DFT results

1. hexagonal GaTe (space group P63/mmc): r²SCAN+D3(BJ)-ATM formation enthalpy -0.42 eV per atom; vs observed: GaTe (C2/m): formation enthalpy = -78.8 kJ/mol (298 K, calorimetry)